Calculated properties

Within B2GP-PLYP-D3(BJ)//ωB97X-D3(BJ), the gas-phase dissociative electron attachment e⁻ + BCl2(hfac) → BCl(hfac) + Cl⁻ (hfac: hexafluoroacetylacetonato) (remark: not checked against measurements) is found to have a thermochemical threshold E_th(0 K) of -0.90 eV.
Within rev-vdW-DF2, the band of the Si-O stretch of O bonded to Hf and Si (mixed with the bend of OH bonded to Hf and Si; one mode per cell) at the reacting site after the step O-H* + HfCl4 → O-HfCl3* + HCl on α-quartz SiO2(10-10) with a vicinal OH density of 7.6 per nm² (1.3 nm² surface cell) (remark: such values missed their lab check in r2SCAN+rVV10; the product may have lower forms) is found to have a harmonic frequency ω of 1034 cm^-1.